First-principles data

1. a-GaZnO (Ga:Zn = 1:1), O atom (bonded to 1 Ga and 2 Zn at 1.82 to 1.95 Å) (the highest in coupling of 3 such), defect-free, melt-quenched sample 5: r2SCAN meta-GGA (remark: such values missed their lab check; a learned potential made the glass) nuclear quadrupole coupling constant C_Q of ¹⁷O 4.96 MHz, asymmetry parameter of the nuclear quadrupole interaction 0.51
2. a-InGaZnO4, O atom (bonded to 1 In, 1 Ga and 2 Zn; 3.64 Å from the defect) at an O vacancy with one H 2.3 Å away (charge +1; as H on metal; the missing O was bonded to 1 In, 1 Ga and 2 Zn; the metals nearest to the vacant site are Ga at 2.0 Å, Zn at 2.2 Å, Zn at 2.4 Å, In at 3.0 Å and Ga at 3.1 Å): LAK on r2SCAN geometries (remark: such values missed their lab check; a learned potential made the glass) nuclear quadrupole coupling constant C_Q of ¹⁷O 3.03 MHz
3. amorphous In-Zn oxide (In:Zn = 2:1), O atom (bonded to 1 In and 3 Zn at 1.94 to 2.23 Å), defect-free, quenched sample 6: r2SCAN meta-GGA (remark: such values missed their lab check; a learned potential made the glass) nuclear quadrupole coupling constant C_Q of ¹⁷O -2.25 MHz, asymmetry parameter of the nuclear quadrupole interaction 0.63
4. a-InGaO (In:Ga = 1:5), O atom (bonded to 3 Ga; 3.01 Å from the defect) at interstitial H (charge -1; as a hydroxyl; nearest metals Ga at 2.6 Å, In at 2.7 Å, Ga at 2.8 Å, Ga at 2.9 Å and Ga at 3.2 Å): HSE06 on r2SCAN geometries (remark: such values missed their lab check; a learned potential made the glass; metals trap two of the electrons, and in HSE06 such forms are almost never as stable as charge +1; includes a lasting rearrangement of the glass) nuclear quadrupole coupling constant C_Q of ¹⁷O 5.95 MHz
5. a-InGaO (In:Ga = 2:1), O atom (bonded to 4 In at 2.07 to 2.28 Å), defect-free, melt-quenched sample 6: r2SCAN meta-GGA (remark: such values missed their lab check; a learned potential made the glass) nuclear quadrupole coupling constant C_Q of ¹⁷O -3.18 MHz, asymmetry parameter of the nuclear quadrupole interaction 0.70
6. a-InGaZnO (In:Ga:Zn = 2:1:3), O atom (bonded to 1 In and 4 Zn at 1.96 to 2.31 Å), defect-free, melt-quenched sample 6: r2SCAN meta-GGA (remark: such values missed their lab check; a learned potential made the glass; the sign means little, as η is near 1) nuclear quadrupole coupling constant C_Q of ¹⁷O -1.45 MHz, asymmetry parameter of the nuclear quadrupole interaction 0.92
7. a-GaZnO (Ga:Zn = 5:1), O atom (neighbours Ga at 1.94 Å (which has 3 O), Zn at 2.01 Å (4 O), Ga at 2.03 Å (4 O), Ga at 2.05 Å (5 O); 2.3 Å from the defect) at an O vacancy (charge 0; the missing O was bonded to 3 Ga; nearest metals Ga at 1.5 Å, Ga at 1.6 Å, Ga at 2.1 Å, Ga at 3.6 Å and Ga at 3.7 Å): r2SCAN meta-GGA (remark: such values missed their lab check; a learned potential made the glass; the sign means little, as η is near 1) nuclear quadrupole coupling constant C_Q of ¹⁷O -1.98 MHz, asymmetry parameter of the nuclear quadrupole interaction 0.83
8. a-InGaZnO (In:Ga:Zn = 2:3:1), O atom (bonded to 2 In and 1 Ga; 3.43 Å from the defect) at interstitial H (charge -1; as a hydroxyl; nearest metals Ga at 2.3 Å, Ga at 2.3 Å, Ga at 2.7 Å, In at 2.8 Å and In at 2.9 Å): r2SCAN meta-GGA (remark: such values missed their lab check; a learned potential made the glass; metals trap two of the electrons, and in HSE06 such forms are almost never as stable as charge +1) nuclear quadrupole coupling constant C_Q of ¹⁷O 5.34 MHz, asymmetry parameter of the nuclear quadrupole interaction 0.23
9. a-InGaZnO (In:Ga:Zn = 1:2:1), O atom (bonded to 1 In and 2 Zn; 2.71 Å from the defect) at interstitial H (charge -1; as a hydroxyl; nearest metals Ga at 2.5 Å, In at 2.7 Å, In at 3.0 Å, Ga at 3.1 Å and Zn at 3.1 Å): r2SCAN meta-GGA (remark: such values missed their lab check; a learned potential made the glass; it may ionize in a larger cell; metals trap two of the electrons, and in HSE06 such forms are almost never as stable as charge +1) nuclear quadrupole coupling constant C_Q of ¹⁷O 5.39 MHz, asymmetry parameter of the nuclear quadrupole interaction 0.40
10. amorphous In-Ga-Zn oxide (In:Ga:Zn = 1:4:1), O atom (bonded to 3 Ga and 1 Zn; 2.80 Å from the defect) at an O vacancy holding one H (charge +1; as H on metal; the missing O was bonded to 2 Ga and 1 Zn; nearest metals Ga at 1.9 Å, Ga at 1.9 Å, Zn at 2.3 Å, Zn at 3.6 Å and Zn at 3.7 Å): r2SCAN meta-GGA (remark: such values missed their lab check; a learned potential made the glass) nuclear quadrupole coupling constant C_Q of ¹⁷O -2.96 MHz, asymmetry parameter of the nuclear quadrupole interaction 0.49
11. amorphous In-Zn oxide (In:Zn = 5:1), O atom (bonded to 3 In and 1 Zn; 2.72 Å from the defect) at interstitial H (charge -1; as H on metal; nearest metals In at 1.9 Å, In at 2.0 Å, Zn at 2.7 Å, In at 3.2 Å and In at 3.4 Å): HSE06 on r2SCAN geometries (remark: such values missed their lab check; a learned potential made the glass; usually not the lowest form at this charge) nuclear quadrupole coupling constant C_Q of ¹⁷O 1.89 MHz
12. a-InGaO (In:Ga = 1:1), O atom (bonded to 3 In and 1 Ga; 3.18 Å from the defect) at an O vacancy (charge 0; the missing O was bonded to 2 In and 1 Ga; nearest metals Ga at 1.6 Å, In at 2.0 Å, In at 2.3 Å, In at 3.6 Å and In at 3.7 Å): LAK on r2SCAN geometries (remark: such values missed their lab check; a learned potential made the glass) nuclear quadrupole coupling constant C_Q of ¹⁷O 1.11 MHz
13. a-InGaO (In:Ga = 1:2), O atom (bonded to 1 In and 3 Ga; 3.18 Å from the defect) at interstitial H (charge -1; as H on metal; nearest metals In at 1.9 Å, In at 2.0 Å, Ga at 3.2 Å, Ga at 3.2 Å and In at 3.5 Å): r2SCAN meta-GGA (remark: such values missed their lab check; a learned potential made the glass; usually not the lowest form at this charge; includes a lasting rearrangement of the glass) nuclear quadrupole coupling constant C_Q of ¹⁷O 1.71 MHz, asymmetry parameter of the nuclear quadrupole interaction 0.52
14. a-InGaZnO (In:Ga:Zn = 3:1:1), O atom (bonded to 1 In, 1 Ga and 1 Zn at 1.82 to 2.09 Å) (the higher in coupling of 2 such), defect-free, melt-quenched sample 8: r2SCAN meta-GGA (remark: such values missed their lab check; a learned potential made the glass) nuclear quadrupole coupling constant C_Q of ¹⁷O 4.68 MHz, asymmetry parameter of the nuclear quadrupole interaction 0.65
15. a-Ga2O3, O atom (bonded to 3 Ga; 3.96 Å from the defect) at an O vacancy holding one H (charge +1; as H on metal; the missing O was bonded to 3 Ga; nearest metals Ga at 2.0 Å, Ga at 2.0 Å, Ga at 2.2 Å, Ga at 3.1 Å and Ga at 3.3 Å): LAK on r2SCAN geometries (remark: such values missed their lab check; a learned potential made the glass) nuclear quadrupole coupling constant C_Q of ¹⁷O 5.35 MHz
16. a-InGaZnO (In:Ga:Zn = 2:1:1), O atom (bonded to 2 In, 1 Ga and 1 Zn; to 2 In and 1 Ga without the defect; 2.52 Å from the defect) at an O vacancy with one H 2.1 Å away (charge -1; as H on metal; the missing O was bonded to 2 Ga and 1 Zn; the metals nearest to the vacant site are Ga at 1.6 Å, Zn at 1.9 Å, Ga at 1.9 Å, Ga at 2.7 Å and Zn at 3.4 Å): LAK on r2SCAN geometries (remark: such values missed their lab check; a learned potential made the glass; it may ionize in a larger cell; metals trap two of the electrons, and in HSE06 such forms are almost never as stable as charge +1) nuclear quadrupole coupling constant C_Q of ¹⁷O 2.71 MHz